DFT results

Within r2SCAN, the a-LaPO4–GaN interface (remark: a learned potential made the glass) is found to have a density of the dielectric of 4.29 g cm⁻³ and an electronic dielectric constant of the gate insulator of 3.01. amorphous Mg2Y2O5 on GaN was studied in r2SCAN (remark: a learned potential made the glass), where its density of the dielectric equals 4.18 g cm⁻³ and its electronic dielectric constant of the gate insulator equals 3.44. the a-Si0.6Al0.4O0.72N0.72–4H-SiC interface was studied in r2SCAN (remark: a learned potential made the glass), where its density of the dielectric equals 2.56 g cm⁻³ and its electronic dielectric constant of the gate insulator equals 2.98. the a-AlO1.09N0.27–4H-SiC interface was studied in r2SCAN (remark: a learned potential made the glass), where its density of the dielectric equals 2.88 g cm⁻³ and its electronic dielectric constant of the gate insulator equals 2.95. Within r2SCAN, the a-SiO2–GaN interface (remark: a learned potential made the glass) is found to have a density of the dielectric of 2.31 g cm⁻³ and an electronic dielectric constant of the gate insulator of 2.18. Within r2SCAN, amorphous Al0.8La0.2O1.5 on GaN (remark: a learned potential made the glass) is found to have a density of the dielectric of 3.72 g cm⁻³ and an electronic dielectric constant of the gate insulator of 2.94.